First-principles data

crystal; space group; system; functional; remark; result
Ga19Pb2N9P12; Cm, no. 8; middle pair; DFT (PBEsol); -; computed HOMO-LUMO gap 0.000 eV
BaMoFeP2; I-4m2; (100) surface, 7.7 Å film; r2SCAN meta-GGA; -; "density of states N(E) averaged over approximately EF ± 0.2 eV 0.535 states/eV per atom; degree of spin polarisation around EF -29.10 %; maximum local spin moment 2.486 Bohr magnetons"
CaCrF5; C2/c, no. 15; In at the Ca position (In(Ca)), 1 in 4; DFT (PBEsol); -; ΔE_sub 6.01 eV
Sr2HfPt4Ge3; C222, no. 21; Au at the Pt position (Au(Pt)) (site 1 of 3), 1 in 12; r2SCAN meta-GGA; -; "unit cell dimension a 6.148 Å; length of lattice vector b 6.118 Å; doped-site bond distance d_avg, averaged over the 4 nearest neighbours 2.586 Å; relative variation of the volume per atom 0.623 %"
LaTaGe; P4/nmm, no. 129; -; MACE-MPA-0 (machine-learned potential); without LO-TO splitting; highest phonon wavenumber at q = 0 (without LO–TO splitting) 179 1/cm
Ti2VO5; C2/c, no. 15; Pb at the Ti position (Pb(Ti)), 1 in 8; HISS; -; "computed max. energy gap near EF 1.294 eV; computed HOMO-LUMO gap 1.294 eV; total spin magnetic moment of the cell 10 Bohr magnetons; maximum local spin moment 2.186 Bohr magnetons"
Rb2NbCl4Br2; I4/mmm, no. 139; -; DFT (PBEsol); -; cell volume per atom 28.8 Å3/atom
Sr2Pt3AgAl4; P-4m2; Ca substituting for Sr, 1 in 8; r2SCAN meta-GGA; -; "unit cell dimension a 4.438 Å; cell parameter along the c axis 10.18 Å; doped-site bond distance d_avg, averaged over the 16 nearest neighbours 3.357 Å; relative variation of the volume per atom -0.645 %"
SrAgAuSiTe3Se; P1; -; SCAN; -; computed electronic band gap 0.42 eV
InAl4As3Sb2; Cm, no. 8; neutral In antisite on the As site (In(As)) (site 2 of 3), 30-atom cell, from the pure elements; DFT (PBEsol); doubtful; ΔEf 2.94 eV
MgHf2S4; C2/m, no. 12; -; BLYP; -; computed electronic band gap 0.00 eV
La4FeNiO8; C2/m, no. 12; -; DFT (PBEsol); -; "Ni–neighbour distance averaged over the 4 closest atoms 1.873 Å; Fe–neighbour distance averaged over the 4 closest atoms 1.922 Å"
TaV2WTe8; Imm2, no. 44; -; PET-OMat-S (machine-learned potential); doubtful: it includes the strain energy of another functional's geometry; heat of formation -0.26 eV/atom
ScGeBiTe4; -; Br substituting for Te (next to 3 Bi) in a sheet, 1 in 16; r2SCAN meta-GGA; -; "unit cell dimension a 4.253 Å; separation of the outermost nuclei along the surface normal 11.04 Å; doped-site bond distance d_avg, averaged over the 3 nearest neighbours 3.181 Å; relative change in area per atom -0.743 %"
InAl2Ga2BP6; Cm, no. 8; -; r2SCAN meta-GGA; -; electron effective mass 0.23 m₀
Pb8SSe7; Pmmm, no. 47; neutral S antisite on the Se site (S(Se)) (site 3 of 4), 32-atom cell, from the pure elements; HSE06 hybrid DFT; doubtful: it includes the strain energy of another functional's geometry; ΔEf 0.15 eV
Ga2AlN2P; P63mc; Hg substituting for Ga (3-fold site), 6.25% Hg; MVS; -; density of states N(E) averaged over approximately EF ± 0.4 eV 0.051 states/eV per atom
Sr2HfSnO6; I4/m, no. 87; -; DFT (PBEsol); doubtful; hole effective mass mh* harmonically averaged over directions 2.078 m₀
Hf2NbC3(10-10); P-3m1, no. 164; 5.6 Å film; vdW-DF3-opt2; doubtful: it includes the strain energy of another functional's geometry; E_surf 3.76 J/m2
In5P2As3(100); C2, no. 5; 14.2 Å film; PET-MAD-S 1.6 (machine-learned potential); -; E_surf 0.95 J/m2
Sc2In3N5(11-20); R3m, no. 160; 5.2 Å film; r2SCAN meta-GGA; -; valence band maximum below the vacuum level 4.52 eV
TlCdSb(010); Pnma, no. 62; 4.9 Å film; HSE06 hybrid DFT; -; computed electronic band gap 0.73 eV
Bi3Se3O; P63/m; -; GAM; doubtful; density of states N(E) averaged over approximately EF ± 0.4 eV 0.326 states/eV per atom
ZrNb2Mo(110); P4/mmm, no. 123; 6.8 Å film; MACE-MPA-0 (machine-learned potential); -; E_surf 1.99 J/m2